Simulation summary

Q: What does RPBE//r2SCAN+rVV10 give for the reaction GeH4(g) + H* → GeH3* + H2(g) (exchange with a surface group; the two bonds swap partners) at a surface Si atom on H-covered Si(001)-2×1, strained by +3.0% in its plane (2.51 nm² cell) (remark: not checked against measurements)?
A: The binding energy before reaction (negative if bound) is 0.17 eV, the reaction energy ΔE, separated reactants → separated products is -0.07 eV, the reaction energy from separated reactants to adsorbed products, before desorption is -0.08 eV and the ΔE_des of the gaseous product is 0.01 eV.

Q: What does RPBE//r2SCAN+rVV10 give for the reaction O-H* + AlMe3 → O-AlMe2* + CH4 (first ligand exchange) on hydroxylated (101) surface of α-cristobalite SiO₂, 4.9 OH nm⁻², all single silanols (cell cross-section 1.63 nm² parallel to the surface) (remark: not checked against measurements)?
A: The binding energy before reaction (negative if bound) is -0.23 eV, the reaction energy ΔE, separated reactants → separated products is -1.78 eV, the reaction energy for the lowest-energy site found, between separated reactants and separated products is -1.93 eV, the reaction energy from separated reactants to adsorbed products, before desorption is -1.67 eV and the ΔE_des of the gaseous product is -0.10 eV.

Q: What does rev-vdW-DF2//r2SCAN+rVV10 give for the reaction N-HfCl2(NH2)* + NH3 → N-HfCl(NH2)2* + HCl (co-reactant's ligand exchange; following N-H* + HfCl4 → N-HfCl3* + HCl and then N-HfCl3* + NH3 → N-HfCl2(NH2)* + HCl; the grafted Hf is bonded to one N and three NH2 of the surface) on β-Si₃N₄(0001) surface with 6.0 NH₂/nm² and 6.0 NH/nm² (cell cross-section 1.50 nm² parallel to the surface) (remark: not checked against measurements)?
A: The binding energy before reaction (negative if bound) is -0.43 eV, the reaction energy ΔE, separated reactants → separated products is 1.26 eV, the reaction energy from separated reactants to adsorbed products, before desorption is -0.42 eV and the ΔE_des of the gaseous product is 1.68 eV.

Q: What does RPBE//r2SCAN+rVV10 give for the ligand transfer F* + BCl3 → Cl* + BFCl2, which hands Cl to a top Sc atom (originally bonded to 5 F) on ScF3(100) at its fivefold site (1.62 nm² cell) (remark: not checked against measurements)?
A: The initial-state adsorption energy E_ads (negative values indicate binding) is -0.01 eV, the overall reaction energy, separated reactants to separated products is -0.22 eV, the reaction energy from the separated reactants to the adsorbed products, before desorption is -0.43 eV and the energy change on desorption of the gaseous product is 0.22 eV.